1. reaction Cu(CF3C(O)CC(CF3)O)(cod)* → Cu(cod)* + CF3C(O)CC(CF3)O* on Al-terminated θ-CuAl2(001), cod: 1,5-cyclooctadiene: r2SCAN+rVV10//rev-vdW-DF2 (remark: the same calculation in rev-vdW-DF2 missed its lab check) activation barrier relative to the adsorbed reactant 0.23 eV
2. Al(CH3CH(CH2)CH3)F2(ad) dissociation to Al(CH3CH(CH2)CH3)F(ad) + F(ad) over NiAl(100) (Al termination): optB88-vdW//rev-vdW-DF2 (remark: the same calculation in rev-vdW-DF2 missed its lab check) activation barrier relative to the adsorbed reactant 0.39 eV, saddle-point energy with respect to the gaseous reactant -2.37 eV
3. reaction Si2H6* → 2 SiH3* on Si-terminated PtSi(011) (axes b < a < c) precovered with 3.8 CH3 per nm², periodic surface cell of 1.58 square nanometres: optB88-vdW//rev-vdW-DF2 (remark: the same calculation in rev-vdW-DF2 missed its lab check on clean surfaces' barriers) activation barrier relative to the adsorbed reactant 0.77 eV, reverse barrier height, Eb,rev, from products at infinite separation on the surface 2.11 eV, saddle-point energy with respect to the gaseous reactant 0.22 eV, ΔΔE_TS (covered − clean, each vs. gas phase) 0.02 eV
4. reaction Ru(cyclo[CH2CHCHCHCHCH])(PhEt)* → Ru(PhEt)* + cyclo[CH2CHCHCHCHCH]* on Ru(10-11), PhEt: ethylbenzene: RPBE//rev-vdW-DF2 (remark: an adsorbate's ring lies on the surface, and has nearly left its metal; the saddle is mainly another motion than the bond's breaking) activation barrier relative to the adsorbed reactant 0.37 eV